DFT results

CrP₈Ta (No. 5), +2% biaxial strain in the (001) plane by DFT-PBEsol → lattice constant a 5.371 Å, lattice constant b 11.23 Å, lattice constant c 5.782 Å, density 4.905 g/cm³, mean distance to the nearest neighbour 2.262 Å, shortest distance from P to its first shell of neighbours 2.217 Å
wurtzite zinc selenide (No. 186) by LDA (VWN) (remark: doubtful: it includes the strain energy of another functional's geometry) → energy relative to the zinc blende structure 5.11 meV/atom